Within CCSD(T)//ωB97X-D3(BJ), the exchange reaction HfF<sub>4</sub>(g) + SiH<sub>2</sub>Cl<sub>2</sub>(g) → HfHF<sub>3</sub>(g) + SiHCl<sub>2</sub>F(g) (remark: not checked against measurements; its basis overbinds saddles with such heavy atoms, so the barrier is probably too low) is found to have a transition-state enthalpy at 298 K (relative to the separated reactants, singlet path, step 2 of 2) of 61.4 kJ/mol. The point defect Br<sub>Ge</sub> in diamond-cubic Ge (space group Fd-3m) was studied in DFT-r2SCAN, where its Bader charge of the Br atom (defect charge +2) equals -0.44 e, its Bader charge of the Br atom (defect charge +1) equals -0.42 e, its Bader charge of the Br atom (defect charge 0) equals -0.46 e and its Bader charge of the Br atom (defect charge -1) equals -0.55 e. Within LAK on r²SCAN geometries, an O atom (neighbours In at 2.07 Å (which has 4 O), Zn at 2.12 Å (4 O), In at 2.14 Å (5 O), In at 2.18 Å (5 O); 2.53 Å from the defect) at an O vacancy holding one H (charge +1; as H on metal; the missing O was bonded to 1 In, 1 Ga and 1 Zn; nearest metals Ga at 1.7 Å, Zn at 2.0 Å, In at 2.3 Å, Ga at 2.8 Å and Ga at 3.3 Å) in InGaZnO<sub>4</sub> in a low-density amorphous state at 5.53 g/cm³ (remark: such values missed their lab check; a learned potential made the glass; includes a lasting rearrangement of the glass) is found to have a quadrupole coupling C_Q of ¹⁷O of -3.28 MHz and a field-gradient asymmetry η of 0.81. Within PBE0-D3(BJ), the gas-phase reaction MoO2Cl2(thf) → MoO2Cl2 + THF (thf: tetrahydrofuran) (remark: this method missed its lab check) is found to have a bond dissociation enthalpy at 298 K of 46.8 kJ/mol and a reaction entropy at 298 K and 1 bar of 163 J/(mol K). Within CCSD(T)//ωB97X-D3(BJ), Cl-atom loss on electron ionization of gaseous WO<sub>2</sub>Cl (products: WO<sub>2</sub>⁺ + Cl + 2 e⁻) (remark: not checked against measurements; some of this molecule's thresholds have a large triples correction) is found to have a thermochemical threshold energy at 0 K of 13.44 eV. Within optB88-vdW//rev-vdW-DF2, the reaction Ni(tmeda)Cl2(g) + 2 SiH3CH3(g) → NiSi2(s) + tmeda(g) + C2H2(g) + 4 H2(g) + 2 HCl(g) (tmeda: tetramethylethylenediamine) (remark: this method missed its lab check, putting depositions too far uphill) is found to have an electronic reaction energy of 3.66 eV, a reaction free energy with each gas at 1 bar (200 °C) of 0.03 eV, a reaction free energy with each gas at 1 bar (300 °C) of -0.59 eV and a reaction free energy with each gas at 1 bar (400 °C) of -1.23 eV. layered hexagonal (held flat) AlN with Gd on 33.3% of the cation sites (clamped to the wurtzite phase's (0001) plane at +3% biaxial strain, one quasi-random Al32Gd16N48 cell) was studied in r²SCAN+rVV10, where its effective coordination number of Al equals 3.6, its mean bond length of Al equals 1.908 Å, its effective coordination number of Gd equals 4.4, its mean bond length of Gd equals 2.260 Å, its effective coordination number of N equals 3.1 and its mean bond length of N equals 1.950 Å. Within transition-state theory with Eckart tunneling on CCSD(T)//ωB97X-D3(BJ), MoO<sub>2</sub>Br<sub>2</sub> + SiH<sub>2</sub>Cl<sub>2</sub> → MoO<sub>2</sub>(SiHCl<sub>2</sub>)Br + HBr (silylation, gas phase) (remark: not checked against measurements; its basis overbinds saddles with such heavy atoms, so the barrier is probably too low) is found to have a log10 of the rate constant in cm³ molecule⁻¹ s⁻¹ (100 °C, high-pressure limit) of -37.5, a log10 of the rate constant in cm³ molecule⁻¹ s⁻¹ (200 °C, high-pressure limit) of -32.6, a log10 of the rate constant in cm³ molecule⁻¹ s⁻¹ (300 °C, high-pressure limit) of -29.4 and a log10 of the rate constant in cm³ molecule⁻¹ s⁻¹ (400 °C, high-pressure limit) of -27.1. Within detailed balance with unit sticking on rev-vdW-DF2, SiI<sub>3</sub>CH<sub>3</sub> on the Si-terminated (10-12) surface of TaSi<sub>2</sub> (remark: this method missed its lab check on binding energies) is found to have a log10 of the desorption rate constant in s⁻¹ (200 °C) of 10.9, a log10 of the desorption rate constant in s⁻¹ (300 °C) of 11.9 and a log10 of the desorption rate constant in s⁻¹ (400 °C) of 12.6. Magnéli phase Ti<sub>5</sub>O<sub>9</sub> was studied in r²SCAN+rVV10//rev-vdW-DF2 (remark: not checked against measurements; its phonons are doubtful; open d shells are described poorly without a U; a lower electronic state may exist), where its harmonic enthalpy of formation at 298 K (from solid Ti and O2 gas at 1 bar) equals -3.334 eV/atom. Within r²SCAN with HSE06 band edges, the point defect Si<sub>i</sub> in α-Al<sub>2</sub>O<sub>3</sub> (space group R-3c) (remark: a lower state may be missing; a charge may not be stable; an unsure finite-size correction; the host's gap may be too narrow) is found to have a transition level above valence band (-2/-4) of 8.03 eV and a transition level below conduction band (-2/-4) of 0.08 eV. The reaction CH3* + H* → CH4(g) (recombinative desorption) at two neighbouring top atoms (Ga-CH3 and Ga-H) on H-terminated GaN(0001) apart from the reaction site (three-quarters of the surface atoms H-terminated, A = 1.05 nm² per cell) was studied in r²SCAN+rVV10, where its zero-point correction to the activation barrier equals -0.08 eV and its zero-point correction to the reaction energy (to the separated products) equals 0.01 eV.